Calculated properties

* F2 adsorbed on W(110), with half a layer of O in threefold hollows (2×1), coverage 0.88 per nm², reacted: split into 2 × F (on W), 1 F-F bond opened: rev-vdW-DF2 (remark: not checked against measurements) reactive adsorption energy from the gas (negative if exothermic) -7.55 eV
* MoF<sub>6</sub> adsorbed on hydroxylated m-HfO<sub>2</sub>(001), 7.6 bridging OH nm⁻², coverage 0.95 per nm², reacted: split into MoOF5 (with O from the surface, on Hf) and F (on Hf), 1 Mo-F bond opened: HSE06-D3//r2SCAN+rVV10 (remark: not checked against measurements; other products may be lower) reactive adsorption energy from the gas (negative if exothermic) -3.19 eV
* acetic acid adsorbed on bare Si(111), with adatoms and rest atoms (2×2), coverage 0.65 per nm², reacted: 1 of its O on 1 Si, 1 of its C on 1 Si, inserted into a surface bond, and in the surface 1 Si-Si bond opened: HSE06-D3//r2SCAN+rVV10 (remark: the same calculation in r2SCAN+rVV10 missed its lab check; other products may be lower) reactive adsorption energy from the gas (negative if exothermic) -1.51 eV
* GaMe3 adsorbed on α-cristobalite SiO2(101) with 4.9 Cl per nm², coverage 0.61 per nm², reacted: split into GaC2H6Cl (with Cl from the surface, unbound) and CH3 (on Si), 1 Ga-C bond opened: RPBE-D3//r2SCAN+rVV10 (remark: not checked against measurements; other products may be lower) reactive adsorption energy from the gas (negative if exothermic) -1.08 eV